Relaxed structures from a DFT study of the reaction O-H* + Ta(NMe2)5 → O-Ta(NMe2)4* + HNMe2 (first ligand exchange) on hydroxylated monoclinic HfO2(001), with 7.6 bridging OH per nm²

They can include metastable forms and reference structures, such as a clean host or a free molecule. Learned potentials proposed many of the starting structures, and made any amorphous part.

A slab (C8H39Hf32N4O72Ta), relaxed in r2SCAN+rVV10 with the first 36 atoms held:
156
Lattice="10.179 0 0 0 10.3684 0 0 0 32.5" pbc="T T F"
H 3.292 1.962 6
H 8.381 1.962 6.001
H 3.289 7.146 6
H 8.379 7.145 6
O 3.831 1.323 6.473
O 8.92 1.323 6.473
O 3.829 6.508 6.472
O 8.919 6.507 6.472
H 0.565 0.193 6.641
H 5.654 0.192 6.641
H 0.564 5.377 6.64
H 5.653 5.374 6.643
O 4.339 3.886 6.775
O 9.429 3.885 6.775
O 4.34 9.069 6.774
O 9.429 9.069 6.774
O 1.188 0.791 7.1
O 6.277 0.791 7.099
O 1.187 5.975 7.099
O 6.276 5.973 7.1
Hf 2.993 4.966 7.691
Hf 8.083 4.966 7.691
Hf 2.994 10.15 7.691
Hf 8.083 10.15 7.691
Hf 5.069 2.405 7.925
Hf 10.159 2.406 7.925
Hf 5.069 7.59 7.924
Hf 10.158 7.59 7.924
O 1.733 3.438 8.218
O 6.823 3.437 8.218
O 1.733 8.621 8.218
O 6.823 8.621 8.218
O 3.591 1.225 9.029
O 8.681 1.225 9.029
O 3.591 6.409 9.028
O 8.681 6.409 9.028
O 4.034 3.89 9.318
O 9.126 3.886 9.317
O 4.032 9.071 9.304
O 9.126 9.07 9.304
O 0.817 1.639 9.825
O 5.898 1.657 9.842
O 0.821 6.816 9.83
O 5.895 6.84 9.851
Hf 2.46 2.772 10.202
Hf 7.544 2.785 10.21
Hf 2.466 7.949 10.196
Hf 7.558 7.953 10.197
Hf 4.696 0.216 10.646
Hf 9.781 0.221 10.646
Hf 4.713 5.395 10.67
Hf 9.8 5.395 10.661
O 6.409 4.29 10.943
O 1.285 9.431 10.937
O 6.39 9.45 10.927
O 1.302 4.25 10.97
O 3.127 1.325 11.581
O 8.212 1.33 11.594
O 3.125 6.508 11.62
O 8.228 6.502 11.595
O 3.627 3.84 11.885
O 8.718 3.848 11.894
O 3.616 9.011 11.852
O 8.704 9.012 11.86
O 0.364 0.92 12.506
O 5.429 0.874 12.536
O 0.377 6.09 12.537
O 5.429 6.05 12.582
Hf 2.075 4.958 12.844
Hf 2.044 10.13 12.788
Hf 7.132 10.119 12.801
Hf 7.172 4.964 12.869
Hf 4.304 2.411 13.262
Hf 9.364 2.403 13.262
Hf 9.335 7.55 13.262
Hf 4.269 7.584 13.27
O 6.035 3.427 13.549
O 0.867 3.515 13.636
O 0.825 8.695 13.636
O 5.933 8.673 13.603
O 2.729 1.27 14.125
O 7.754 6.509 14.15
O 7.8 1.272 14.151
O 2.693 6.48 14.238
O 3.149 9.126 14.379
O 8.249 9.126 14.404
O 3.208 3.969 14.466
O 8.334 3.973 14.519
O 10.106 1.675 15.195
O 5.001 1.774 15.26
O 10.055 6.909 15.263
O 4.927 7.012 15.336
Hf 1.632 2.741 15.479
Hf 6.804 2.749 15.488
Hf 1.625 7.93 15.472
Hf 6.786 7.89 15.511
Hf 3.758 0.206 15.712
Hf 8.826 0.187 15.753
Hf 3.807 5.414 15.887
O 5.64 4.447 16.077
Hf 9.006 5.334 16.077
O 0.489 9.581 16.321
O 5.563 9.58 16.3
O 0.552 4.163 16.519
H 6.262 5.1 16.496
O 2.408 1.238 16.677
O 7.489 1.253 16.699
O 7.417 6.394 16.696
H 1.133 10.244 16.66
H 6.188 10.208 16.719
O 2.128 6.343 16.782
O 2.949 3.705 16.943
O 2.944 8.943 16.892
O 7.996 8.99 16.937
H 3.707 8.371 17.036
O 7.894 3.76 17.054
H 3.388 2.945 17.343
H 8.589 8.363 17.356
H 8.231 3.037 17.588
H 9.904 2.421 17.778
H 0.247 7.907 17.932
H 5.529 6.975 18.137
Ta 1.681 4.929 18.242
N 4.001 5.51 18.234
N 9.876 5.865 18.246
H 0.703 1.138 18.499
H 3.897 7.622 18.462
H 4.619 3.489 18.626
C 4.575 6.798 18.65
C 9.9 7.273 18.645
C 0.257 2.123 18.679
H 5.9 4.679 18.688
H 8.871 7.628 18.781
C 4.841 4.517 18.915
N 1.274 3.1 19.013
H 7.962 5.534 19.065
H 9.049 4.148 19.223
H 2.8 1.679 19.314
C 8.996 5.231 19.256
H 9.713 2.011 19.502
H 0.2 7.401 19.62
H 4.795 6.816 19.722
H 2.543 7.454 19.802
C 2.261 2.457 19.874
H 4.716 4.591 20.005
N 1.781 5.515 20.193
H 2.976 3.175 20.269
H 9.277 5.558 20.26
C 2.322 6.793 20.634
H 1.775 1.964 20.726
H 0.67 3.965 21.099
H 3.232 6.665 21.236
H 1.593 7.312 21.272
C 1.228 4.857 21.367
H 0.559 5.532 21.917
H 2.031 4.576 22.066

A slab (C8H39Hf32N4O72Ta), relaxed in r2SCAN+rVV10 with the first 36 atoms held:
156
Lattice="10.179 0 0 0 10.3684 0 0 0 32.5" pbc="T T F"
H 3.292 1.962 6
H 8.381 1.962 6.001
H 3.289 7.146 6
H 8.379 7.145 6
O 3.831 1.323 6.473
O 8.92 1.324 6.473
O 3.829 6.508 6.472
O 8.919 6.507 6.472
H 0.565 0.193 6.641
H 5.654 0.192 6.641
H 0.564 5.377 6.64
H 5.653 5.374 6.643
O 4.339 3.886 6.775
O 9.429 3.885 6.775
O 4.34 9.07 6.774
O 9.429 9.07 6.774
O 1.188 0.791 7.1
O 6.277 0.791 7.099
O 1.187 5.975 7.099
O 6.276 5.973 7.1
Hf 2.993 4.966 7.691
Hf 8.083 4.966 7.691
Hf 2.994 10.15 7.691
Hf 8.083 10.15 7.691
Hf 5.069 2.406 7.925
Hf 10.158 2.406 7.924
Hf 5.069 7.59 7.924
Hf 10.158 7.59 7.924
O 1.733 3.438 8.218
O 6.823 3.437 8.218
O 1.733 8.621 8.218
O 6.823 8.621 8.218
O 3.591 1.225 9.029
O 8.681 1.225 9.029
O 3.592 6.409 9.028
O 8.681 6.409 9.028
O 4.037 3.886 9.317
O 9.124 3.89 9.318
O 4.036 9.07 9.304
O 9.122 9.071 9.304
O 5.906 1.639 9.825
O 0.809 1.657 9.842
O 5.91 6.816 9.83
O 0.806 6.84 9.851
Hf 2.455 2.785 10.209
Hf 7.55 2.772 10.202
Hf 7.556 7.948 10.196
Hf 2.468 7.953 10.197
Hf 4.692 0.221 10.645
Hf 9.786 0.216 10.646
Hf 4.711 5.395 10.66
Hf 9.802 5.395 10.67
O 1.319 4.289 10.943
O 1.301 9.449 10.927
O 6.376 9.432 10.936
O 6.392 4.25 10.97
O 3.123 1.33 11.594
O 8.217 1.325 11.581
O 3.138 6.502 11.596
O 8.215 6.508 11.62
O 3.629 3.848 11.894
O 8.716 3.84 11.885
O 3.615 9.012 11.86
O 8.705 9.01 11.852
O 0.34 0.874 12.536
O 5.454 0.92 12.506
O 5.466 6.09 12.537
O 0.34 6.05 12.582
Hf 7.164 4.958 12.844
Hf 2.043 10.119 12.801
Hf 7.134 10.13 12.788
Hf 2.083 4.963 12.869
Hf 4.275 2.402 13.262
Hf 9.394 2.41 13.262
Hf 4.246 7.55 13.262
Hf 9.359 7.584 13.27
O 0.945 3.427 13.549
O 5.956 3.515 13.636
O 0.844 8.672 13.603
O 5.915 8.695 13.636
O 7.818 1.27 14.125
O 2.711 1.272 14.151
O 2.666 6.508 14.151
O 7.783 6.48 14.238
O 3.16 9.126 14.405
O 8.239 9.126 14.379
O 3.244 3.973 14.519
O 8.297 3.97 14.467
O 5.017 1.675 15.195
O 10.091 1.774 15.26
O 4.966 6.909 15.263
O 10.017 7.012 15.337
Hf 1.715 2.749 15.488
Hf 6.721 2.741 15.479
Hf 1.697 7.891 15.511
Hf 6.715 7.93 15.473
Hf 8.848 0.207 15.712
Hf 3.737 0.187 15.753
Hf 8.896 5.413 15.886
O 0.55 4.447 16.078
Hf 3.915 5.334 16.075
O 0.474 9.58 16.3
O 5.58 9.582 16.322
O 5.64 4.164 16.518
H 1.172 5.099 16.498
O 7.498 1.238 16.677
O 2.4 1.253 16.699
O 2.328 6.394 16.696
H 1.099 10.209 16.719
H 6.224 10.245 16.66
O 7.216 6.343 16.783
O 8.037 3.705 16.944
O 8.035 8.943 16.892
O 2.907 8.99 16.937
H 8.799 8.372 17.034
O 2.805 3.76 17.054
H 8.474 2.943 17.343
H 3.499 8.362 17.355
H 3.14 3.036 17.587
H 4.815 2.421 17.779
H 5.332 7.907 17.932
H 0.439 6.976 18.139
Ta 6.77 4.93 18.242
N 9.09 5.51 18.234
N 4.784 5.864 18.246
H 5.794 1.139 18.498
H 8.985 7.622 18.461
H 9.707 3.49 18.627
C 4.808 7.272 18.645
C 5.347 2.123 18.68
H 0.81 4.679 18.69
C 9.663 6.798 18.65
H 3.778 7.626 18.78
C 9.929 4.517 18.916
N 6.363 3.101 19.014
H 2.871 5.532 19.065
H 3.96 4.147 19.223
H 7.891 1.682 19.314
C 3.906 5.23 19.256
H 4.625 2.009 19.504
H 5.286 7.401 19.619
H 9.882 6.817 19.723
H 7.631 7.457 19.8
C 7.35 2.459 19.874
H 9.803 4.592 20.006
N 6.869 5.518 20.193
H 8.064 3.177 20.271
H 4.185 5.557 20.26
C 7.409 6.796 20.633
H 6.864 1.963 20.725
H 5.764 3.966 21.1
H 8.317 6.67 21.237
H 6.678 7.316 21.269
C 6.317 4.86 21.367
H 5.643 5.534 21.914
H 7.12 4.585 22.068

A slab (C8H39Hf32N4O72Ta), relaxed in r2SCAN+rVV10 with the first 36 atoms held:
156
Lattice="10.179 0 0 0 10.3684 0 0 0 32.5" pbc="T T F"
H 3.292 1.962 6
H 8.381 1.962 6.001
H 3.289 7.146 6
H 8.379 7.145 6
O 3.831 1.323 6.473
O 8.92 1.324 6.473
O 3.829 6.508 6.472
O 8.919 6.507 6.472
H 0.565 0.193 6.641
H 5.654 0.192 6.641
H 0.564 5.377 6.64
H 5.653 5.374 6.643
O 4.339 3.886 6.775
O 9.429 3.885 6.775
O 4.34 9.07 6.774
O 9.429 9.07 6.774
O 1.188 0.791 7.1
O 6.277 0.791 7.099
O 1.187 5.975 7.099
O 6.276 5.973 7.1
Hf 2.993 4.966 7.691
Hf 8.083 4.966 7.691
Hf 2.994 10.15 7.691
Hf 8.083 10.151 7.691
Hf 5.069 2.406 7.925
Hf 10.159 2.406 7.925
Hf 5.069 7.59 7.924
Hf 10.158 7.59 7.924
O 1.733 3.438 8.218
O 6.823 3.437 8.218
O 1.733 8.621 8.218
O 6.823 8.621 8.218
O 3.591 1.225 9.029
O 8.681 1.225 9.029
O 3.592 6.409 9.028
O 8.681 6.409 9.028
O 4.044 3.889 9.302
O 9.12 3.893 9.322
O 4.037 9.068 9.303
O 9.121 9.071 9.31
O 5.906 1.644 9.829
O 5.908 6.826 9.837
O 0.807 1.661 9.85
O 0.797 6.849 9.857
Hf 2.467 2.778 10.199
Hf 7.546 2.779 10.205
Hf 2.467 7.95 10.196
Hf 7.556 7.952 10.205
Hf 4.702 0.212 10.642
Hf 9.789 0.214 10.65
Hf 4.711 5.394 10.656
Hf 9.782 5.406 10.67
O 1.315 4.304 10.901
O 6.386 9.428 10.945
O 1.312 9.458 10.92
O 6.405 4.275 10.958
O 3.131 1.319 11.588
O 8.22 1.335 11.586
O 3.14 6.507 11.588
O 8.203 6.52 11.646
O 3.635 3.83 11.842
O 8.71 3.853 11.898
O 3.626 9.015 11.864
O 8.715 9.015 11.874
O 0.327 0.848 12.55
O 5.463 0.891 12.496
O 0.328 6.048 12.583
O 5.459 6.084 12.559
Hf 2.056 4.94 12.793
Hf 2.045 10.12 12.799
Hf 7.155 10.135 12.812
Hf 7.161 4.959 12.862
Hf 4.308 2.379 13.239
Hf 9.37 2.401 13.256
Hf 4.284 7.587 13.262
Hf 9.357 7.588 13.308
O 0.93 3.39 13.479
O 6 3.472 13.575
O 0.877 8.634 13.583
O 5.939 8.715 13.666
O 2.723 1.259 14.14
O 7.811 1.272 14.145
O 2.721 6.461 14.137
O 7.768 6.462 14.314
O 3.188 3.928 14.369
O 3.166 9.122 14.419
O 8.252 9.138 14.424
O 8.307 3.957 14.52
O 5.031 1.685 15.183
O 10.092 1.794 15.256
O 4.989 6.98 15.294
O 10.02 7.044 15.339
Hf 1.708 2.722 15.437
Hf 1.682 7.937 15.524
Hf 6.712 2.867 15.559
Hf 6.744 7.97 15.552
Hf 3.785 5.352 15.725
Hf 3.773 0.193 15.759
Hf 8.805 0.294 15.75
O 0.575 4.475 15.942
Hf 8.886 5.414 15.913
O 5.424 4.272 16.164
O 0.496 9.627 16.258
H 1.163 5.126 16.399
O 5.601 9.596 16.398
O 2.435 1.275 16.684
O 7.429 1.323 16.703
O 2.371 6.429 16.662
H 1.114 10.256 16.686
H 6.225 10.291 16.719
O 2.859 3.811 16.946
O 8.096 9.052 16.935
O 7.394 6.538 17.004
O 2.934 8.997 16.982
O 7.853 3.998 17.148
H 8.844 8.455 17.052
H 3.417 3.093 17.262
H 3.512 8.329 17.361
H 5.334 4.326 17.764
H 1.421 4.999 18.345
N 9.629 5.756 18.257
H 0.839 7.366 18.268
H 0.161 3.766 18.404
H 4.741 6.526 18.418
Ta 7.606 5.259 18.635
H 9.322 7.838 18.572
C 0.43 4.769 18.731
C 10.073 7.07 18.734
H 7.223 8.397 18.721
H 7.871 2.231 18.751
N 5.409 4.565 18.783
H 3.441 5.362 18.768
C 4.457 5.661 19.025
H 5.609 2.51 19.166
H 3.981 3.16 19.478
C 5.055 3.366 19.552
C 8.234 2.479 19.747
C 6.91 8.122 19.723
H 9.28 2.148 19.82
H 0.482 4.782 19.826
H 0.062 7.037 19.821
H 5.856 8.414 19.849
N 8.137 3.908 20.024
N 7.079 6.699 19.978
H 4.488 5.966 20.069
H 7.493 8.715 20.442
H 7.664 1.905 20.491
H 5.316 3.497 20.604
C 8.699 4.175 21.338
C 6.608 6.431 21.33
H 9.665 3.667 21.446
H 8.856 5.24 21.497
H 6.491 5.366 21.518
H 5.64 6.918 21.507
H 8.048 3.794 22.137
H 7.302 6.84 22.078

A slab (C8H39Hf32N4O72Ta), relaxed in r2SCAN+rVV10 with the first 36 atoms held:
156
Lattice="10.179 0 0 0 10.3684 0 0 0 32.5" pbc="T T F"
H 3.292 1.962 6
H 8.381 1.962 6.001
H 3.289 7.146 6
H 8.379 7.145 6
O 3.831 1.323 6.473
O 8.92 1.324 6.473
O 3.829 6.508 6.472
O 8.919 6.507 6.472
H 0.565 0.193 6.641
H 5.654 0.192 6.641
H 0.564 5.377 6.64
H 5.653 5.374 6.643
O 4.339 3.886 6.775
O 9.429 3.885 6.775
O 4.34 9.07 6.774
O 9.429 9.07 6.774
O 1.188 0.791 7.1
O 6.277 0.791 7.099
O 1.187 5.975 7.099
O 6.276 5.973 7.1
Hf 2.993 4.966 7.691
Hf 8.083 4.966 7.691
Hf 2.994 10.15 7.691
Hf 8.083 10.151 7.691
Hf 5.069 2.406 7.925
Hf 10.159 2.406 7.925
Hf 5.069 7.59 7.924
Hf 10.158 7.59 7.924
O 1.733 3.438 8.218
O 6.823 3.437 8.218
O 1.733 8.621 8.218
O 6.823 8.621 8.218
O 3.591 1.225 9.029
O 8.681 1.225 9.029
O 3.592 6.409 9.028
O 8.681 6.409 9.028
O 4.035 3.887 9.319
O 9.127 3.892 9.31
O 4.036 9.071 9.304
O 9.122 9.068 9.303
O 5.906 1.642 9.825
O 0.808 1.657 9.844
O 0.806 6.84 9.85
O 5.907 6.818 9.836
Hf 2.457 2.782 10.211
Hf 7.552 2.774 10.197
Hf 7.556 7.948 10.199
Hf 2.468 7.953 10.195
Hf 4.692 0.226 10.645
Hf 9.787 0.208 10.644
Hf 4.705 5.397 10.667
Hf 9.802 5.396 10.668
O 1.324 4.294 10.938
O 1.305 9.445 10.924
O 6.377 9.437 10.931
O 6.382 4.248 10.967
O 3.124 1.328 11.591
O 8.219 1.323 11.578
O 3.124 6.508 11.615
O 8.215 6.505 11.623
O 3.633 3.848 11.9
O 8.714 3.837 11.855
O 3.619 9.016 11.857
O 8.704 9.003 11.855
O 0.343 0.857 12.525
O 5.457 0.925 12.511
O 5.454 6.089 12.543
O 0.34 6.047 12.587
Hf 7.161 4.95 12.834
Hf 2.052 10.13 12.793
Hf 7.133 10.125 12.783
Hf 2.078 4.953 12.864
Hf 9.396 2.404 13.232
Hf 4.302 2.418 13.286
Hf 4.244 7.566 13.263
Hf 9.348 7.566 13.289
O 0.955 3.401 13.515
O 0.833 8.676 13.605
O 5.915 8.69 13.617
O 5.973 3.524 13.658
O 2.726 1.285 14.143
O 7.821 1.268 14.12
O 2.672 6.489 14.211
O 7.753 6.455 14.246
O 8.343 3.936 14.411
O 3.143 9.141 14.399
O 8.227 9.125 14.379
O 3.22 3.982 14.517
O 5.019 1.706 15.233
O 10.082 1.755 15.224
O 4.935 6.961 15.257
O 9.972 7.035 15.343
Hf 1.69 2.73 15.468
Hf 6.842 2.689 15.478
Hf 6.71 7.936 15.484
Hf 1.619 7.956 15.517
Hf 8.853 0.183 15.719
Hf 3.736 0.203 15.754
Hf 8.814 5.357 15.9
O 0.51 4.436 16.044
Hf 3.742 5.489 15.976
O 0.475 9.611 16.336
O 5.578 9.581 16.303
H 1.097 5.128 16.439
O 5.422 4.073 16.458
H 6.231 10.26 16.613
O 2.333 1.227 16.668
O 7.451 1.153 16.655
O 2.21 6.452 16.735
H 1.117 10.274 16.693
H 4.758 3.438 16.782
O 7.106 6.349 16.785
O 7.851 3.814 16.874
O 8.051 8.912 16.893
O 2.905 9.006 16.926
O 2.849 3.779 16.978
H 8.794 8.318 17.048
H 3.481 8.385 17.375
H 2.459 3.834 17.854
H 5.321 7.905 17.887
H 4.291 2.486 18.19
Ta 6.762 4.9 18.224
N 9.043 5.493 18.206
N 4.744 5.867 18.202
H 0.394 6.954 18.19
H 5.525 1.209 18.273
H 9.626 3.465 18.401
H 8.942 7.592 18.532
C 4.808 7.274 18.61
H 0.743 4.65 18.656
C 9.615 6.755 18.688
C 5.141 2.116 18.762
C 9.856 4.442 18.821
H 3.79 7.649 18.783
N 6.197 3.09 18.941
H 7.768 1.683 18.958
H 2.853 5.62 19.114
H 3.901 4.179 19.219
C 3.884 5.264 19.245
C 7.301 2.415 19.627
H 5.316 7.39 19.57
H 4.745 1.799 19.74
H 9.822 6.719 19.763
H 7.559 7.455 19.844
H 9.706 4.421 19.911
H 8.055 3.122 19.965
N 6.861 5.482 20.185
H 4.217 5.567 20.241
H 6.929 1.892 20.518
C 7.36 6.764 20.659
H 5.849 3.857 21.073
H 8.272 6.658 21.262
H 6.61 7.24 21.308
C 6.4 4.749 21.354
H 7.244 4.456 21.998
H 5.743 5.38 21.97

A slab (C8H39Hf32N4O72Ta), relaxed in r2SCAN+rVV10 with the first 36 atoms held:
156
Lattice="10.179 0 0 0 10.3684 0 0 0 32.5" pbc="T T F"
H 3.292 1.962 6
H 8.381 1.962 6.001
H 3.289 7.146 6
H 8.379 7.145 6
O 3.831 1.323 6.473
O 8.92 1.324 6.473
O 3.829 6.508 6.472
O 8.919 6.507 6.472
H 0.565 0.193 6.641
H 5.654 0.192 6.641
H 0.564 5.377 6.64
H 5.653 5.374 6.643
O 4.339 3.886 6.775
O 9.429 3.885 6.775
O 4.34 9.07 6.774
O 9.429 9.07 6.774
O 1.188 0.791 7.1
O 6.277 0.791 7.099
O 1.187 5.975 7.099
O 6.276 5.973 7.1
Hf 2.993 4.966 7.691
Hf 8.083 4.966 7.691
Hf 2.994 10.15 7.691
Hf 8.083 10.15 7.691
Hf 5.069 2.406 7.925
Hf 10.158 2.406 7.924
Hf 5.069 7.59 7.924
Hf 10.158 7.59 7.924
O 1.733 3.438 8.218
O 6.823 3.437 8.218
O 1.733 8.621 8.218
O 6.823 8.621 8.218
O 3.591 1.225 9.029
O 8.681 1.225 9.029
O 3.592 6.409 9.028
O 8.681 6.409 9.028
O 4.032 3.888 9.317
O 9.126 3.887 9.309
O 4.033 9.071 9.311
O 9.127 9.071 9.304
O 0.816 1.646 9.835
O 5.9 1.65 9.838
O 0.818 6.827 9.832
O 5.897 6.832 9.845
Hf 2.462 2.773 10.209
Hf 7.552 2.773 10.199
Hf 2.463 7.957 10.204
Hf 7.555 7.954 10.197
Hf 9.789 0.217 10.649
Hf 4.698 0.217 10.653
Hf 4.696 5.398 10.661
Hf 9.796 5.4 10.652
O 6.392 4.27 10.935
O 1.299 9.445 10.943
O 6.393 9.453 10.926
O 1.305 4.26 10.954
O 3.125 1.326 11.604
O 8.218 1.327 11.591
O 3.124 6.514 11.62
O 8.224 6.507 11.589
O 3.62 3.833 11.895
O 8.716 3.84 11.868
O 3.621 9.022 11.874
O 8.716 9.02 11.853
O 0.358 0.905 12.531
O 5.44 0.887 12.535
O 0.375 6.09 12.525
O 5.437 6.068 12.547
Hf 2.063 4.948 12.836
Hf 7.143 4.945 12.812
Hf 2.061 10.149 12.814
Hf 7.147 10.134 12.796
Hf 4.287 2.378 13.297
Hf 9.382 2.411 13.266
Hf 4.28 7.579 13.275
Hf 9.383 7.582 13.256
O 0.884 3.5 13.619
O 5.965 3.468 13.592
O 0.87 8.703 13.624
O 5.955 8.667 13.581
O 7.808 6.471 14.142
O 2.696 1.276 14.196
O 7.793 1.292 14.152
O 2.69 6.466 14.246
O 8.262 3.952 14.423
O 3.177 9.144 14.43
O 8.261 9.141 14.392
O 3.202 3.969 14.474
O 10.109 6.926 15.229
O 4.967 1.749 15.289
O 10.079 1.787 15.258
O 4.974 6.97 15.257
Hf 1.698 2.733 15.543
Hf 6.735 2.755 15.525
Hf 1.682 8.004 15.523
Hf 6.758 7.961 15.501
Hf 8.821 0.24 15.745
Hf 3.764 5.413 15.826
Hf 8.838 5.393 15.767
Hf 3.706 0.142 15.871
O 5.602 4.465 16.208
O 0.477 4.379 16.327
O 0.463 9.616 16.27
O 5.601 9.625 16.269
H 6.227 5.124 16.593
O 7.448 6.462 16.648
O 2.302 1.237 16.734
O 7.468 1.293 16.702
H 1.096 5.032 16.71
H 1.092 10.266 16.669
H 6.221 10.275 16.671
O 2.984 3.81 16.944
O 2.33 6.467 16.876
O 8.031 9.042 16.915
O 7.991 3.853 16.98
O 2.913 8.895 16.984
H 8.651 8.441 17.337
H 8.529 3.197 17.43
H 9.967 7.016 17.417
H 2.874 3.714 17.893
H 6.68 7.965 18.373
H 6.413 5.707 18.484
C 9.84 7.019 18.501
Ta 2.831 7.494 18.681
H 8.908 7.553 18.742
H 1.164 4.865 18.779
H 9.634 5.983 18.829
N 4.835 7.052 18.834
H 5.383 9.098 18.768
H 1.647 10.222 18.833
H 4.881 4.944 18.977
C 5.809 8.127 19.004
C 5.532 5.804 19.123
N 0.788 7.64 19.14
H 3.024 0.772 19.45
C 1.675 4.81 19.738
C 2.335 10.313 19.668
H 2.089 3.79 19.841
N 2.722 5.799 19.853
N 3.062 9.075 19.882
H 6.177 8.144 20.041
H 5.904 5.783 20.157
H 0.914 4.898 20.529
C 0.405 7.864 20.527
H 1.764 0.218 20.567
H 9.706 8.524 20.585
H 0.127 6.925 21.029
H 3.873 4.558 21.143
C 3.42 5.562 21.099
H 1.215 8.312 21.095
C 3.838 9.174 21.1
H 4.538 10.02 21.061
H 4.206 6.292 21.267
H 4.408 8.268 21.286
H 2.718 5.631 21.944
H 3.177 9.341 21.964
